Task: estimate the SevenNet-0 (machine-learned potential) result for TlNO3 (#160).
Answer: K0 16 GPa
In experiments on TlNO3 (Pnma), the bulk modulus is 23.5 GPa.

Task: estimate the hybrid DFT (HSE06) result for Ga5P2As2Sb (#160) (-0.5% biaxial strain parallel to (10-10)).
Answer: volume 22.9 Å³ per atom